Computed values

SrPt2ZnSi2 [No. 164]
functional: DFT-r2SCAN
ε″ (interband, 3 eV): 9.3
ε″ (interband, 5 eV): 5.8

Au5Ga2Ge2 [No. 12]
functional: DFT-r2SCAN
ε″ (interband, 0.5 eV): 93
ε″ (interband, 0.75 eV): 70
ε″ (interband, 1 eV): 58
ε″ (interband, 1.25 eV): 46
ε″ (interband, 1.5 eV): 35
ε″ (interband, 2 eV): 20

W8Ru [No. 139]
functional: DFT-r2SCAN
ε″ (interband, 0.5 eV): 144
ε″ (interband, 0.75 eV): 70
ε″ (interband, 1 eV): 42
ε″ (interband, 1.25 eV): 27
ε″ (interband, 1.5 eV): 21
ε″ (interband, 2 eV): 21

TiBi [No. 129]
functional: r2SCAN+rVV10
ε″ (interband, 0.5 eV): 26
ε″ (interband, 0.75 eV): 21
ε″ (interband, 1 eV): 16
ε″ (interband, 1.25 eV): 18
ε″ (interband, 1.5 eV): 22
ε″ (interband, 2 eV): 15

BaLaCu2Ge2 [No. 164]
functional: DFT-r2SCAN
ε″ (interband, 3 eV): 9.0
ε″ (interband, 5 eV): 7.5

Pt3CuGa [No. 15]
functional: DFT-r2SCAN
ε″ (interband, 3 eV): 12
ε″ (interband, 5 eV): 6.6

Mg2IrAg [No. 225]
functional: DFT-r2SCAN
ε″ (interband, 3 eV): 9.8
ε″ (interband, 5 eV): 3.0

ScAu4Zn6 [No. 187]
functional: DFT-r2SCAN
ε″ (interband, 0.5 eV): 100
ε″ (interband, 0.75 eV): 75
ε″ (interband, 1 eV): 55
ε″ (interband, 1.25 eV): 46
ε″ (interband, 1.5 eV): 33
ε″ (interband, 2 eV): 22

Sc3Sb2S [No. 164]
functional: DFT-r2SCAN
ε″ (interband, 0.5 eV): 13
ε″ (interband, 0.75 eV): 28
ε″ (interband, 1 eV): 13
ε″ (interband, 1.25 eV): 8.9
ε″ (interband, 1.5 eV): 12
ε″ (interband, 2 eV): 14

ZrPd6Au [No. 123]
functional: DFT-r2SCAN
ε″ (interband, 3 eV): 17
ε″ (interband, 5 eV): 6.2

CaMgCuGe2 [No. 119]
functional: DFT-r2SCAN
ε″ (interband, 0.5 eV): 8.8
ε″ (interband, 0.75 eV): 6.8
ε″ (interband, 1 eV): 6.4
ε″ (interband, 1.25 eV): 11
ε″ (interband, 1.5 eV): 12
ε″ (interband, 2 eV): 17

MgFeRhIr [F-43m]
functional: DFT-r2SCAN
ε″ (interband, 0.5 eV): 15
ε″ (interband, 0.75 eV): 12
ε″ (interband, 1 eV): 14
ε″ (interband, 1.25 eV): 25
ε″ (interband, 1.5 eV): 37
ε″ (interband, 2 eV): 31

RhIr2Pt [P4mm]
functional: DFT-r2SCAN
ε″ (interband, 0.5 eV): 234
ε″ (interband, 0.75 eV): 135
ε″ (interband, 1 eV): 74
ε″ (interband, 1.25 eV): 51
ε″ (interband, 1.5 eV): 42
ε″ (interband, 2 eV): 32

Ta4Ru5Ga [No. 123]
functional: DFT-r2SCAN
ε″ (interband, 0.5 eV): 71
ε″ (interband, 0.75 eV): 57
ε″ (interband, 1 eV): 27
ε″ (interband, 1.25 eV): 22
ε″ (interband, 1.5 eV): 21
ε″ (interband, 2 eV): 22

SrLaPd2 [No. 38]
functional: DFT-r2SCAN
ε″ (interband, 3 eV): 11
ε″ (interband, 5 eV): 5.3

Ca2Sn3 [No. 64]
functional: DFT-r2SCAN
ε″ (interband, 3 eV): 15
ε″ (interband, 5 eV): 5.4